DFT results

optB88-vdW predicts that a (100)-oriented RuIr2Cu2Al4 surface (I-4m2, no. 119) (6.1 Å thick film) has a density of states N(E) averaged over approximately EF ± 0.2 eV of 0.572 states/eV per atom.

r2SCAN+SOC gives the (001) surface of TiTaO4 (P2/c) (5.0 Å film) an ionization potential (IP) of 4.2 eV.

MS0 gives Mn2Ga2Se5 (P-3m1, no. 164) (remark: not the ground state; doubtful: it includes the strain energy of another functional's geometry) a formation energy per atom of -0.6 eV atom⁻¹.

AM05 gives MgHgZn3Te5 (Cm, no. 8) a calculated largest Eg near the Fermi energy of 0.457 eV and a calculated gap between the highest occupied and lowest unoccupied levels of 0.457 eV.

DFT-PBEsol gives ordered FeGa0.25Al0.75 (Pmmm, no. 47) a formation energy per atom of -0.3 eV atom⁻¹.

DFT-PBEsol predicts that ordered In0.25Al0.75As (P-4m2, no. 115) has a calculated largest Eg near the Fermi energy of 0.998 eV and a calculated gap between the highest occupied and lowest unoccupied levels of 0.998 eV.

DFT-PBEsol predicts that a neutral Ba vacancy in Ba2La2Co4O11 (Pmmm) (38-atom cell, from the pure elements) has a formation energy of 6.0 eV.

sX-LDA predicts that Ga2Al3AsSb4 (Cm, no. 8) has a calculated band gap Eg of 0.8 eV.

MACE-MPA-0 (machine-learned potential) predicts that P substituting for S (next to 1 Cu and 3 In) in CuInS2 (R3m) (1 in 14) has a ΔE_sub of 0.3 eV.

DFT-r2SCAN predicts that a (010)-oriented Ta2Ni2GeSi surface (Pmc2_1, no. 26) (14.1 Å thick film) has a specific surface energy of 2.6 J m-2.

PET-OMat-S (machine-learned potential) predicts that PbSn2Te3 (Immm, no. 71) has a formation energy per atom of -0.3 eV atom⁻¹.

DFT-PBEsol gives a neutral V_Au center in SrAuSbSe3 (P2_1/m, no. 11) (24-site supercell, all Δμ = 0 relative to the elemental phases) a formation energy of 0.5 eV.

DFT-r2SCAN gives Te substituting for Lu in M-type LuTaO4 (C2/c) (1 in 4) a net spin magnetisation per cell of 1 μ_B and a maximum site-projected spin moment of 0.215 μ_B.

DFT-PBEsol gives a film, in (010) orientation, of La2AgSi (thickness ≈ 9 Å, indices referred to the ordered cell, Au substituted for the outermost Ag) a work function of 2.9 eV.

DFT-PBEsol gives a (001) film of LaPtGa2 (about 9 Å thick (on the ordered crystal's own axes), with In for the outermost Ga) a calculated band gap Eg of 0.0 eV.

PET-OMAD-S (machine-learned potential) predicts that Ga3Al5PAs7 (Pm) has a formation energy per atom of -0.4 eV atom⁻¹.